Simulation summary

| crystal | symmetry | case | functional | remark | average bond length change upon relaxation from the ideal cut [%] | maximum transverse internuclear separation d_max in the wire [Å] |
|---|---|---|---|---|---|---|
| Os2Al3 intermetallic | I4/mmm, tetragonal | isolated [100] wire in vacuum, 1.06 nm in diameter,, 20 atoms per unit cell, composition Al12Os8 | DFT-r2SCAN | magnetic here, unlike the bulk, perhaps spuriously | -0.9 | 9.7 |
| hafnium disilicide | Cmcm, orthorhombic | isolated [001] wire in vacuum, 1.54 nm in diameter,, 42 atoms per unit cell, composition Hf14Si28 | DFT-r2SCAN | partly reconstructed from the ideal cut | 0.0 | 14.5 |
| ScAl intermetallic | Pm-3m, cubic | isolated [111] wire in vacuum, 1.26 nm in diameter,, 38 atoms per unit cell, composition Al19Sc19 | DFT-r2SCAN | partly reconstructed from the ideal cut; magnetic here, unlike the bulk, perhaps spuriously | 1.3 | 10.8 |
| Al3Hf | I4/mmm | free-standing 1.49 nm diameter [100] nanowire, D022 structure, 40 atoms per repeat, as Al30Hf10 | DFT-r2SCAN | partly reconstructed from the ideal cut; magnetic here, unlike the bulk, perhaps spuriously | -1.2 | 14.3 |
| Pd2Al3 | P-3m1 | free-standing 0.74 nm diameter [10-10] nanowire, 20 atoms per repeat, as Al12Pd8 | DFT-r2SCAN | partly reconstructed from the ideal cut; a lower structure may have been missed | 5.3 | 6.1 |